| formula | case | theory | remark | result |
|---|---|---|---|---|
| the gas-phase reaction AlMeCl2 + H2O → AlCl2(OH) + CH4 | - | ωB97M-V//PBE0-D3(BJ) | not checked against measurements; the reactants first form a complex; the barrier from the reactants' complex may be much higher | activation enthalpy at 298 K (one step, from separated reactants) -9.4 kJ/mol; Gibbs energy of activation at 298 K and 1 bar (one step, from separated reactants) 35 kJ/mol; Gibbs energy of activation at 500 K and 1 bar (one step, from separated reactants) 65 kJ/mol; Gibbs energy of activation at 700 K and 1 bar (one step, from separated reactants) 95 kJ/mol |
| PCl3 adsorbed on hydroxylated m-HfO2(-111), 2.3 terminal + 2.3 bridging OH nm⁻² | coverage 0.76 per nm², reacted: split into PCl2 (on Hf and O) and Cl (on Hf), 1 P-Cl bond opened | RPBE-D3//r2SCAN+rVV10 | not checked against measurements; other products may be lower | reactive adsorption energy from the gas (negative if exothermic) -2.14 eV |
| bare CoSi2(111), ending in a Si-Co-Si trilayer | Cl atom (bonded to Si and Co of the surface) of reacted BCl3 (split into BCl2 (on Co and Si) and Cl (on Co and Si)), coverage 0.91 per nm² | r2SCAN ΔSCF on r2SCAN+rVV10 geometries | its lab check passed, but had no case like this; other products may be lower | core-level Cl 2p3/2 binding energy (from the Fermi level, calibrated to one measured line) 198.77 eV |
| MeSH adsorbed on α-cristobalite SiO2(101) with 2.4 OSiMe3 and 2.4 OH per nm² | molecularly adsorbed at 0.61 per nm² | r2SCAN+rVV10 | distant slab atoms move, so it may depend on the cell's size; one of several forms of this termination | deformation energy of the surface 0.16 eV; deformation energy of the adsorbate 0.00 eV; interaction energy of the deformed adsorbate and surface -0.67 eV; nonlocal dispersion term of the adsorption energy -0.29 eV; zero-point energy change on adsorption 0.05 eV; highest harmonic wavenumber of the adsorbate 3152 cm-1 |
| CH3CNCH3(ads) → CH3NCCH2(ads) + H(ads) on Al-terminated RuAl(100) | - | optB88-vdW//rev-vdW-DF2 | the same calculation in rev-vdW-DF2 missed its lab check | activation barrier from the adsorbed reactant 1.36 eV |
| dimerized Si(100)-(2×1) surface saturated with one H atom per dimer atom | MoCl5 adsorbed on a full inhibitor layer of butylphosphonic acid (bound by BuPO3H2 + H* → PC4H10O3* + H2; 5.1 per nm²), 1.18 nm² surface unit cell | HSE06-D3(BJ)//r2SCAN+rVV10 | not checked against measurements; its electronic state is in doubt | molecular adsorption energy (negative if bound) -0.58 eV |
| Si0.5Ge0.5(100)-(2×1), with one H on each dimer atom | surface Si atom (bonded to H, Si and Ge, and to C of the adsorbate; 0.1 Å above the adsorbate-free surface's top heavy atom) beside reacted AlMe3 (split into C2H6Al (on Ge) and CH3 (on Si)), coverage 0.82 per nm² | HSE06 ΔSCF on r2SCAN+rVV10 geometries | its lab check passed, but had no case like this; one random arrangement of the alloy; other products may be lower | core-level Si 2p3/2 binding energy (from the vacuum level of the adsorbate-free surface, calibrated to one measured line) 104.71 eV; core-level Si 2p3/2 binding-energy shift (relative to the substrate's own line) 0.71 eV |
| substitutional Mo on the Ni site at the Σ3 (111)[1-10] symmetric tilt grain boundary of CsCl-type NiAl | area per solute atom of 0.57 nm² | RPBE | not checked against measurements | segregation energy from a substitutional site in bulk NiAl (negative if bound) (most stable site) -0.36 eV |
| a free-standing (011) film of 8 cation layers cut from polar orthorhombic (Pca21) Hf0.5Zr0.5O2 | polar axis c, Hf and Zr in alternate planes, in-plane lattice relaxed, with areas as cut, with 1 × (OH⁻ added on the positive face and H⁺ added on the negative face) per 37 Å² cell | r2SCAN on r2SCAN+rVV10 geometries | not checked against measurements; sensitive to the arrangement of H | vacuum level at the polarization's positive face minus that at its negative face 1.01 eV |
| bare Cu(111) | surface Cu atom (bonded to 9 Cu, and to C of the adsorbate; 0.1 Å above the adsorbate-free surface's top heavy atom; one of 2 alike) beside intact adsorbed C2F4, coverage 1.14 per nm² | RPBE ΔSCF on r2SCAN+rVV10 geometries | its lab check passed, but had no case like this | core-level Cu 2p3/2 binding energy (from the Fermi level, calibrated to one measured line) 932.87 eV; core-level Cu 2p3/2 binding-energy shift (relative to the substrate's own line) 0.06 eV |
| CH2CH2OH_ads on nickel (111) | - | optB88-vdW//rev-vdW-DF2 | the same calculation in rev-vdW-DF2 missed its lab check | formation energy (against CH4(g), H2O(g) and H2(g)) 1.61 eV |
| HCl adsorbed on GaN(0001), with H on three in four of the top Ga atoms | coverage 0.95 per nm², reacted: split into Cl (on Ga) and H2 (with H from the surface, unbound), 1 Cl-H bond opened | RPBE-D3//r2SCAN+rVV10 | not checked against measurements; the slab has an unscreened polarization field; other products may be lower | reactive adsorption energy from the gas (negative if exothermic) -1.32 eV |
| B at the Σ9 (114)[1-10] symmetric tilt grain boundary in bcc Mo | one solute atom per 0.84 nm² | PBEsol | only its sign in r2SCAN was checked against measurements | Rice-Wang change in the work of separation per solute atom (negative if embrittling) (solute at its most stable site on either fracture surface) 0.55 eV |
| HfCl4 on fluorinated α-Al2O3(1-102) with 8.2 nm⁻² terminal F and 8.2 nm⁻² bridging F | coverage 0.82 per nm², reacted: split into HfCl3 (on F) and Cl (on Al), 1 Hf-Cl bond opened | ωB97M-V//r2SCAN+rVV10 | not checked against measurements; the surface is metastable, as it has a lower form; other products may be lower | reactive adsorption energy from the gas (negative if exothermic) -2.11 eV |
| O-site F dopant in amorphous InGaZnO (In/Ga/Zn = 1/4/1) | charge +1, as a fluoride ion, with F bonded to Ga at 1.92 Å, Ga at 1.96 Å, Zn at 2.42 Å | r2SCAN | a learned potential made the glass | highest harmonic wavenumber of the defect's atoms, with the host held 416 cm-1; Bader charge of that F -0.78 e |
| bare TiN(100) | adsorbed product of the step Hf(NEtMe)4 → Hf(NEtMe)3* + NEtMe*, coverage 0.86 per nm² | r2SCAN on r2SCAN+rVV10 geometries | the product may have lower forms | work function with the adsorbate 2.11 eV |
| perovskite SrTiO3 with 1 La_Sr and 1 Li_Sr substitutions in 4 formula units | lowest-energy configuration found, zero stress, space group Cm, pseudocubic axes with a ≤ b ≤ c | PBEsol on r2SCAN+rVV10 geometries | not checked against measurements | mean Born effective charge of La along a 3.89 e; mean Born effective charge of La along b 4.37 e; mean Born effective charge of La along c 4.15 e; mean Born effective charge of Ti along a 6.66 e; mean Born effective charge of Ti along b 6.14 e; mean Born effective charge of Ti along c 6.10 e |
| a-TiO2 slab with 4.1 surface OH per nm² | reaction O-H* + RuCp2 → O-Ru(C5H5)* + CpH (RuCp2 = bis(cyclopentadienyl)ruthenium), A = 1.46 nm², P = 10 Pa | transition-state theory on optB88-vdW//r2SCAN+rVV10 | r2SCAN+rVV10 missed its lab check on sticking probabilities; one patch of a glass that a learned potential made | Arrhenius activation energy of the reaction from the adsorbed state (250 °C) 1.44 eV; log10 of the rate constant of the reaction from the adsorbed state in s⁻¹ (250 °C) -2.3; log10 of the reverse rate constant in s⁻¹ (250 °C) 12.5; log10 of the reaction probability per collision (250 °C) -8.3 |
| surface reaction chain-C6(ads) → CCCCC(ads) + C(ads) on the Si-terminated (10-12) surface of TaSi2 | chain-C6: a chain of bare carbon atoms | rev-vdW-DF2 | the surface itself rearranges | C-C distance in the transition state (breaking bond) 2.13 Å; magnitude of the transition state's imaginary frequency (rigid slab) 393 cm-1; net Bader charge on the adsorbate in the transition state -5.87 e; zero-point correction to the forward barrier -0.07 eV |
| amorphous InGaZnO4 (a-InGaZnO4) | O atom (bonded to 1 In, 1 Ga and 2 Zn; 3.73 Å from the defect) at an O vacancy holding one H (charge +1; as H on metal; the missing O was bonded to 2 In and 1 Zn; nearest metals In at 2.1 Å, In at 2.1 Å, Zn at 2.3 Å, Ga at 2.9 Å and Zn at 3.1 Å) | r2SCAN | such values missed their lab check; a learned potential made the glass; the structure isn't a minimum in HSE06 | quadrupole coupling C_Q of ¹⁷O 1.69 MHz; field-gradient asymmetry η 0.54 |
| otherwise H-covered Si(001)-2×1, with one Sb atom just under the site | reaction B2H6(g) → BH3* + BH3(g) (dissociative adsorption) at the two atoms of one dimer (bare Si and bare Si), 2.36 nm² cell | RPBE//r2SCAN+rVV10 | r2SCAN+rVV10 missed its lab check on barriers; the products lie above the transition state; the saddle covers only part of the step | activation barrier (from the adsorbed state) 0.82 eV; transition-state energy (relative to the separated reactants) 0.99 eV; overall barrier (largest rise from any state to a later one, desorption included) 1.13 eV |
| a-InGaZnO (In:Ga:Zn = 1:2:1) | O atom (bonded to 1 In and 2 Ga; 3.47 Å from the defect) at an O vacancy (charge 0; the missing O was bonded to 1 In, 2 Ga and 1 Zn; nearest metals Ga at 1.6 Å, In at 1.7 Å, Ga at 2.1 Å, Zn at 2.5 Å and Zn at 3.6 Å) | r2SCAN | not checked against measurements; a learned potential made the glass; with the core hole its sign may differ | initial-state O 1s binding-energy shift (relative to its element's mean in the defect-free film) 0.45 eV; initial-state O 1s binding-energy shift (relative to the same atom without the defect) 0.13 eV |
| TiN(001)/monoclinic HfO2(010)/TiN(001) capacitor with excess oxygen (3.7 atoms/nm²) | O atom (bonded to 1 Ti at 1.96 Å and 2 Hf at 2.02 to 2.04 Å; 0.1 Å from the defect's centre; 1.9 Å into the monoclinic HfO2(010) from the electrode's outer plane) at an O vacancy (2.0 Å into the monoclinic HfO2(010) from the electrode's outer plane) in a stack | LAK ΔSCF on r2SCAN geometries | atoms' shifts narrowly missed their lab check; one small model of the interface; includes a wider rearrangement of the stack; atoms move off their sites; the defect has rebonded away from its first site | core-level O 1s binding-energy shift (relative to the same atom without the defect) -0.43 eV |
| dissociative electron ionisation of isolated TaCl5(CO) (products: TaCl5, CO⁺, 2 e⁻) | - | B2GP-PLYP-D3(BJ)//ωB97X-D3(BJ) | not checked against measurements | thermochemical threshold energy at 0 K 14.48 eV |
| a-InGaZnO (In:Ga:Zn = 2:2:1) | In atom (bonded to 5 O; 3.38 Å from the defect) at interstitial H (charge +1; as a hydroxyl; nearest metals Ga at 2.2 Å, Ga at 2.5 Å, Ga at 2.7 Å, In at 2.8 Å and Ga at 3.3 Å) | HSE06 on r2SCAN geometries | such values missed their lab check, which had only other elements; a learned potential made the glass | quadrupole coupling C_Q of ¹¹⁵In -411 MHz |
| SiCl4 on hydroxylated β-Ga2O3(010) with 5.8 μ1-OH and 5.8 bridging OH per nm² | molecularly adsorbed at 0.73 per nm² | r2SCAN+rVV10 | at best metastable, as a reacted form is lower in r2SCAN+rVV10; a bond of the surface opens | deformation energy of the surface 3.82 eV; deformation energy of the adsorbate 5.42 eV; interaction energy of the deformed adsorbate and surface -10.44 eV; nonlocal dispersion term of the adsorption energy -0.66 eV; zero-point energy change on adsorption 0.04 eV; highest harmonic wavenumber of the adsorbate 708 cm-1 |
| pyridine adsorbed on β-Si3N4(0001) with 6.0 F and 6.0 NH per nm² | molecularly adsorbed at 0.67 per nm² | r2SCAN+rVV10 | - | net Bader charge on the adsorbate 0.04 e; vacuum level shift on adsorption -0.40 eV |
| clean Mo(110) vs. amorphous SiO2 with 4.1 OH/nm² | initial uptake of MoCl5 after the inhibitor trichloro(propyl)silane (100 Pa; a layer with a one-molecule gap in each cell wherever it stays), precursor gas at 10 Pa | transition-state theory on optB88-vdW//r2SCAN+rVV10 (no better than guessing on published processes) | r2SCAN+rVV10 missed its lab check on sticking probabilities; first steps on ideal surfaces, not a film's selectivity; one patch of a glass that a learned potential made; the slab has a lower form; this approach missed its lab check on selectivity; uptake on Mo(110) may be too high; uptake on SiO2 may be too low | log10 of the uptake rate on Mo(110) over that on SiO2 (250 °C) 0.0; log10 of the uptake rate on Mo(110) over that on SiO2 (400 °C) 0.4 |
| a-InGaZnO (In:Ga:Zn = 2:1:2) | O atom (bonded to 1 Ga and 3 Zn; 3.26 Å from the defect) at an O vacancy (charge 0; the missing O was bonded to 1 In, 1 Ga and 1 Zn; nearest metals Ga at 1.6 Å, Zn at 1.6 Å, In at 2.0 Å, In at 3.5 Å and Ga at 3.6 Å) | r2SCAN | such values missed their lab check; a learned potential made the glass; the sign means little, as η is near 1 | quadrupole coupling C_Q of ¹⁷O 1.15 MHz; field-gradient asymmetry η 0.97 |
| aqueous Si(OSiH3)F2-OSiH3 + F⁻ reaction (Si–O cleavage, SiO2 cluster model) | associative pathway, 3 additional explicit waters, etchant concentration 1 mol/L | ωB97M-V/C-PCM//B3LYP-D4 | this method missed its lab check; in ωB97M-V/SMD it lies below a neighboring minimum, so is no barrier from that side | Gibbs energy of the first transition state relative to the separated reactants (Si-F forms, 25 °C) 23.7 kJ/mol |
| an isolated pair of neutral N and Ti atoms | lowest electronic state found, head-on collision, by centre-of-mass energy | scalar-relativistic ωB97M-V | not checked against measurements | distance of closest approach (at 1 eV) 1.198 Å; distance of closest approach (at 3 eV) 1.156 Å; distance of closest approach (at 10 eV) 1.055 Å; distance of closest approach (at 30 eV) 0.910 Å; distance of closest approach (at 100 eV) 0.723 Å; distance of closest approach (at 300 eV) 0.543 Å |
| gaseous HfF3(NMe2) | name: (dimethylamido)trifluorohafnium | B2GP-PLYP-D3(BJ)//ωB97X-D3(BJ) | not checked against measurements; a structure keeps a stray imaginary mode | adiabatic ionization energy 8.57 eV |